compound  case  method  remark  result
In-Ga-Zn oxide (amorphous, 2:3:1 metal atomic ratio)  O atom (bonded to 3 In; 3.52 Å from the defect) at an O vacancy (charge 0; the missing O was bonded to 2 In and 2 Ga; nearest metals Ga at 1.6 Å, In at 1.8 Å, In at 2.5 Å, Ga at 2.8 Å and Zn at 2.9 Å)  r2SCAN  such values missed their lab check; a learned potential made the glass  ¹⁷O NMR quadrupolar coupling parameter C_Q 5.85 MHz; EFG asymmetry parameter η 0.27
amorphous In-Ga-Zn oxide (In:Ga:Zn = 5:1:6)  O atom (bonded to 3 In and 1 Zn; 3.60 Å from the defect) at an O vacancy holding one H (charge +1; as H on metal; the missing O was bonded to 2 In and 2 Zn; nearest metals In at 1.8 Å, In at 2.1 Å, Zn at 2.4 Å, Zn at 2.7 Å and Zn at 2.9 Å)  HSE06 on r²SCAN geometries  such values missed their lab check; a learned potential made the glass; includes a lasting rearrangement of the glass  ¹⁷O NMR quadrupolar coupling parameter C_Q -2.07 MHz
amorphous Ga2O3  O atom (of a hydroxyl; neighbours Ga at 1.83 Å (which has 4 O), Ga at 2.03 Å (6 O); H at 0.978 Å; 0.98 Å from the defect) at interstitial H (charge -1; as a hydroxyl; nearest metals Ga at 2.3 Å, Ga at 2.5 Å, Ga at 2.7 Å, Ga at 2.8 Å and Ga at 3.0 Å)  r2SCAN  such values missed their lab check; a learned potential made the glass; metals trap two of the electrons; includes a lasting rearrangement of the glass  ¹⁷O NMR quadrupolar coupling parameter C_Q 7.48 MHz; EFG asymmetry parameter η 0.59
In-Ga-O in the amorphous phase (In:Ga at. ratio 1:2)  O atom (bonded to 3 In; 3.55 Å from the defect) at an O vacancy holding two H (charge +2; as one H on metal and a hydroxyl; the missing O was bonded to 3 Ga; nearest metals Ga at 1.8 Å, Ga at 2.3 Å, Ga at 2.7 Å, Ga at 3.0 Å and Ga at 3.0 Å)  LAK on r²SCAN geometries  such values missed their lab check; a learned potential made the glass  ¹⁷O NMR quadrupolar coupling parameter C_Q 5.31 MHz
In-Ga-Zn oxide (amorphous, 2:1:2 metal atomic ratio)  O atom (bonded to 2 In and 1 Ga; 2.90 Å from the defect) at interstitial H (charge -1; as a hydroxyl; nearest metals Zn at 2.4 Å, Zn at 2.5 Å, In at 2.7 Å, In at 2.9 Å and In at 3.0 Å)  LAK on r²SCAN geometries  such values missed their lab check; a learned potential made the glass; it may ionize in a larger cell; metals trap two of the electrons, and in HSE06 such forms are almost never as stable as charge +1; includes a lasting rearrangement of the glass  ¹⁷O NMR quadrupolar coupling parameter C_Q 5.54 MHz
Ga-Zn-O in the amorphous phase (Ga:Zn at. ratio 5:1)  O atom (bonded to 2 Ga and 1 Zn; 3.55 Å from the defect) at an O vacancy holding one H (charge -1; as H on metal; the missing O was bonded to 3 Ga; nearest metals Ga at 1.5 Å, Ga at 1.5 Å, Ga at 1.8 Å, Ga at 3.3 Å and Ga at 3.5 Å)  r2SCAN  such values missed their lab check; a learned potential made the glass; metals trap two of the electrons  ¹⁷O NMR quadrupolar coupling parameter C_Q 6.23 MHz; EFG asymmetry parameter η 0.06
amorphous In-Ga oxide (In:Ga = 1:1)  O atom (bonded to 2 In and 1 Ga; 3.96 Å from the defect) at an O vacancy (charge 0; the missing O was bonded to 3 Ga; nearest metals Ga at 1.4 Å, Ga at 1.9 Å, Ga at 2.3 Å, In at 3.4 Å and Ga at 3.7 Å)  HSE06 on r²SCAN geometries  such values missed their lab check; a learned potential made the glass  ¹⁷O NMR quadrupolar coupling parameter C_Q 6.49 MHz
Ga-Zn-O in the amorphous phase (Ga:Zn at. ratio 2:1)  O atom (bonded to 1 Ga and 3 Zn; 3.26 Å from the defect) at interstitial H (charge -1; as a hydroxyl; nearest metals Ga at 2.4 Å, Zn at 2.5 Å, Ga at 2.7 Å, Zn at 2.8 Å and Ga at 2.9 Å)  r2SCAN  such values missed their lab check; a learned potential made the glass; metals trap two of the electrons; includes a lasting rearrangement of the glass; the sign means little, as η is near 1  ¹⁷O NMR quadrupolar coupling parameter C_Q -2.06 MHz; EFG asymmetry parameter η 0.95
In-Ga-Zn oxide (amorphous, 1:1:2 metal atomic ratio)  O atom (bonded to 2 In and 2 Zn; 3.38 Å from the defect) at an O vacancy (charge 0; the missing O was bonded to 2 In and 2 Zn; nearest metals Zn at 1.6 Å, In at 1.9 Å, In at 2.4 Å, Zn at 2.6 Å and Ga at 3.3 Å)  LAK on r²SCAN geometries  such values missed their lab check; a learned potential made the glass; the sign means little, as η is near 1  ¹⁷O NMR quadrupolar coupling parameter C_Q -1.70 MHz
In-Ga-Zn oxide (amorphous, 1:1:4 metal atomic ratio)  O atom (bonded to 1 In, 1 Ga and 2 Zn; to 1 In, 1 Ga and 1 Zn without the defect; 2.76 Å from the defect) at an O vacancy holding two H (charge 0; as two H on metals; the missing O was bonded to 1 In, 1 Ga and 2 Zn; nearest metals Ga at 1.8 Å, Zn at 2.1 Å, In at 2.4 Å, Zn at 2.6 Å and Ga at 3.3 Å)  r2SCAN  such values missed their lab check; a learned potential made the glass; the sign means little, as η is near 1  ¹⁷O NMR quadrupolar coupling parameter C_Q -3.59 MHz; EFG asymmetry parameter η 0.93
In-Zn-O in the amorphous phase (In:Zn at. ratio 2:1)  O atom (bonded to 2 In and 1 Zn; 2.83 Å from the defect) at interstitial H (charge -1; as a hydroxyl; nearest metals In at 2.6 Å, In at 2.8 Å, In at 2.8 Å, In at 2.8 Å and In at 3.2 Å)  LAK on r²SCAN geometries  such values missed their lab check; a learned potential made the glass; it may ionize in a larger cell; metals trap two of the electrons, and in HSE06 such forms are almost never as stable as charge +1; includes a lasting rearrangement of the glass  ¹⁷O NMR quadrupolar coupling parameter C_Q 4.41 MHz
In-Ga-Zn oxide (amorphous, 3:2:1 metal atomic ratio)  O atom (neighbours Ga at 1.84 Å (which has 4 O), In at 2.11 Å (6 O), In at 2.14 Å (5 O); 2.73 Å from the defect) at an O vacancy (charge 0; the missing O was bonded to 1 In and 2 Ga; nearest metals In at 1.7 Å, Ga at 1.8 Å, Ga at 2.6 Å, Ga at 3.1 Å and In at 3.8 Å)  r2SCAN  such values missed their lab check; a learned potential made the glass; the sign means little, as η is near 1  ¹⁷O NMR quadrupolar coupling parameter C_Q 3.56 MHz; EFG asymmetry parameter η 1
In-Ga-O in the amorphous phase (In:Ga at. ratio 3:1)  O atom (bonded to 2 In and 1 Ga; 2.86 Å from the defect) at an O vacancy (charge +2; the missing O was bonded to 3 In; nearest metals In at 2.5 Å, In at 2.6 Å, In at 2.9 Å, Ga at 3.1 Å and In at 3.2 Å)  r2SCAN  such values missed their lab check; a learned potential made the glass; includes a lasting rearrangement of the glass  ¹⁷O NMR quadrupolar coupling parameter C_Q 6.33 MHz; EFG asymmetry parameter η 0.79
amorphous InGaZnO4 of low density (4.75 g/cm³)  O atom (bonded to 2 In and 1 Zn; 3.59 Å from the defect) at an O vacancy with one H 4.1 Å away (charge +1; as H on metal; the missing O was bonded to 2 Ga and 1 Zn; the metals nearest to the vacant site are Zn at 2.0 Å, Ga at 2.5 Å, Ga at 3.3 Å, In at 3.6 Å and In at 3.7 Å)  HSE06 on r²SCAN geometries  such values missed their lab check; a learned potential made the glass; includes a lasting rearrangement of the glass  ¹⁷O NMR quadrupolar coupling parameter C_Q 5.74 MHz
amorphous In-Ga oxide (In:Ga = 2:1)  O atom (bonded to 4 In; 3.72 Å from the defect) at interstitial H (charge -1; as a hydroxyl; nearest metals Ga at 2.4 Å, In at 2.6 Å, Ga at 2.8 Å, In at 3.0 Å and In at 3.1 Å)  HSE06 on r²SCAN geometries  such values missed their lab check; a learned potential made the glass; metals trap two of the electrons, and in HSE06 such forms are almost never as stable as charge +1  ¹⁷O NMR quadrupolar coupling parameter C_Q -2.29 MHz
In-Zn-O in the amorphous phase (In:Zn at. ratio 1:3)  O atom (bonded to 4 Zn; 2.73 Å from the defect) at an O vacancy with one H 3.0 Å away (charge -1; as H on metal; the missing O was bonded to 1 In and 3 Zn; the metals nearest to the vacant site are Zn at 1.4 Å, Zn at 1.5 Å, In at 2.1 Å, Zn at 2.5 Å and Zn at 3.2 Å)  r2SCAN  such values missed their lab check; a learned potential made the glass; it may ionize in a larger cell; metals trap two of the electrons, and in HSE06 such forms are almost never as stable as charge +1  ¹⁷O NMR quadrupolar coupling parameter C_Q 3.05 MHz; EFG asymmetry parameter η 0.29
In-Ga-Zn oxide (amorphous, 1:4:1 metal atomic ratio)  O atom (bonded to 2 In, 1 Ga and 1 Zn; 3.77 Å from the defect) at an O vacancy holding one H (charge -1; as H on metal; the missing O was bonded to 2 Ga; nearest metals Ga at 1.9 Å, Ga at 2.3 Å, Zn at 2.6 Å, Ga at 2.9 Å and Zn at 3.0 Å)  HSE06 on r²SCAN geometries  such values missed their lab check; a learned potential made the glass; metals trap two of the electrons, and in HSE06 such forms are almost never as stable as charge +1  ¹⁷O NMR quadrupolar coupling parameter C_Q -2.75 MHz
In-Ga-Zn oxide (amorphous, 2:1:1 metal atomic ratio)  O atom (bonded to 2 In, 1 Ga and 1 Zn at 1.95 to 2.30 Å) (the lower in coupling of 2 such), defect-free quenched configuration #8  LAK on r²SCAN geometries  such values missed their lab check; a learned potential made the glass; the sign means little, as η is near 1  ¹⁷O NMR quadrupolar coupling parameter C_Q -1.87 MHz
In-Ga-Zn oxide (amorphous, 1:3:6 metal atomic ratio)  O atom (bonded to 3 Zn at 1.86 to 1.93 Å), defect-free quenched configuration #8  LAK on r²SCAN geometries  such values missed their lab check; a learned potential made the glass  ¹⁷O NMR quadrupolar coupling parameter C_Q 4.10 MHz
Ga-Zn-O in the amorphous phase (Ga:Zn at. ratio 1:2)  O atom (bonded to 1 Ga and 2 Zn at 1.81 to 1.92 Å), defect-free quenched configuration #6  r²SCAN with semicore states  such values missed their lab check; a learned potential made the glass  ¹⁷O NMR quadrupolar coupling parameter C_Q 5.63 MHz
In-Zn-O in the amorphous phase (In:Zn at. ratio 5:1)  O atom (bonded to 2 In and 1 Zn; 2.73 Å from the defect) at interstitial H (charge +1; as a hydroxyl; nearest metals Zn at 2.5 Å, In at 2.6 Å, In at 2.6 Å, In at 3.0 Å and Zn at 3.2 Å)  LAK on r²SCAN geometries  such values missed their lab check; a learned potential made the glass  ¹⁷O NMR quadrupolar coupling parameter C_Q 4.57 MHz
In-Zn-O in the amorphous phase (In:Zn at. ratio 1:5)  O atom (bonded to 4 Zn; 3.78 Å from the defect) at an O vacancy (charge 0; the missing O was bonded to 1 In and 3 Zn; nearest metals Zn at 1.6 Å, Zn at 2.1 Å, Zn at 2.3 Å, In at 2.6 Å and Zn at 3.3 Å)  r2SCAN  such values missed their lab check; a learned potential made the glass  ¹⁷O NMR quadrupolar coupling parameter C_Q 1.32 MHz; EFG asymmetry parameter η 0.78
In-Ga-Zn oxide (amorphous, 4:1:1 metal atomic ratio)  O atom (bonded to 2 In and 1 Ga; 3.77 Å from the defect) at interstitial H (charge -1; as a hydroxyl; nearest metals In at 2.6 Å, In at 2.7 Å, In at 2.7 Å, In at 3.0 Å and In at 3.1 Å)  HSE06 on r²SCAN geometries  such values missed their lab check; a learned potential made the glass; it may ionize in a larger cell; metals trap two of the electrons, and in HSE06 such forms are almost never as stable as charge +1  ¹⁷O NMR quadrupolar coupling parameter C_Q 5.68 MHz
amorphous In-Zn oxide (In:Zn = 1:2)  O atom (bonded to 1 In and 3 Zn; 3.06 Å from the defect) at an O vacancy (charge +2; the missing O was bonded to 2 In and 2 Zn; nearest metals Zn at 2.3 Å, Zn at 2.3 Å, In at 2.7 Å, In at 3.0 Å and Zn at 3.0 Å)  r2SCAN  such values missed their lab check; a learned potential made the glass  ¹⁷O NMR quadrupolar coupling parameter C_Q -1.31 MHz; EFG asymmetry parameter η 0.75
amorphous Ga-Zn oxide (Ga:Zn = 1:5)  O atom (bonded to 1 Ga and 2 Zn; 3.30 Å from the defect) at interstitial H (charge +1; as a hydroxyl; nearest metals Zn at 2.4 Å, Zn at 2.5 Å, Zn at 2.6 Å, Zn at 2.6 Å and Ga at 2.8 Å)  HSE06 on r²SCAN geometries  such values missed their lab check; a learned potential made the glass  ¹⁷O NMR quadrupolar coupling parameter C_Q 3.39 MHz
glassy In₂O₃  O atom (bonded to 4 In at 2.14 to 2.27 Å), defect-free quenched configuration #6  LAK on r²SCAN geometries  such values missed their lab check; a learned potential made the glass  ¹⁷O NMR quadrupolar coupling parameter C_Q -1.35 MHz
In-Ga-Zn oxide (amorphous, 10:1:1 metal atomic ratio)  O atom (bonded to 2 In and 1 Ga; 3.18 Å from the defect) at an O vacancy (charge 0; the missing O was bonded to 2 In, 1 Ga and 1 Zn; nearest metals In at 1.4 Å, Ga at 1.7 Å, In at 2.5 Å, Zn at 2.6 Å and In at 3.5 Å)  LAK on r²SCAN geometries  such values missed their lab check; a learned potential made the glass  ¹⁷O NMR quadrupolar coupling parameter C_Q 4.73 MHz
In-Ga-O in the amorphous phase (In:Ga at. ratio 1:5)  O atom (bonded to 3 Ga; 2.75 Å from the defect) at an O vacancy (charge 0; the missing O was bonded to 3 Ga; nearest metals Ga at 1.5 Å, Ga at 1.8 Å, Ga at 2.4 Å, Ga at 2.9 Å and In at 3.6 Å)  HSE06 on r²SCAN geometries  such values missed their lab check; a learned potential made the glass  ¹⁷O NMR quadrupolar coupling parameter C_Q 5.32 MHz
Ga-Zn-O in the amorphous phase (Ga:Zn at. ratio 1:1)  O atom (bonded to 1 Ga and 2 Zn; 3.45 Å from the defect) at an O vacancy (charge +2; the missing O was bonded to 2 Ga and 1 Zn; nearest metals Zn at 2.0 Å, Ga at 2.2 Å, Ga at 2.9 Å, Zn at 3.3 Å and Ga at 3.5 Å)  r2SCAN  such values missed their lab check; a learned potential made the glass  ¹⁷O NMR quadrupolar coupling parameter C_Q 4.12 MHz; EFG asymmetry parameter η 0.87
In-Ga-Zn oxide (amorphous, 2:1:3 metal atomic ratio)  O atom (bonded to 2 In, 1 Ga and 1 Zn at 1.96 to 2.25 Å), defect-free quenched configuration #3  LAK on r²SCAN geometries  such values missed their lab check; a learned potential made the glass  ¹⁷O NMR quadrupolar coupling parameter C_Q 1.59 MHz
In-Ga-Zn oxide (amorphous, 3:1:2 metal atomic ratio)  O atom (bonded to 2 In and 1 Ga; 3.22 Å from the defect) at an O vacancy holding one H (charge +1; as H on metal; the missing O was bonded to 1 In and 2 Zn; nearest metals Zn at 1.9 Å, Zn at 2.0 Å, In at 2.1 Å, In at 3.3 Å and Ga at 3.4 Å)  HSE06 on r²SCAN geometries  such values missed their lab check; a learned potential made the glass  ¹⁷O NMR quadrupolar coupling parameter C_Q 5.07 MHz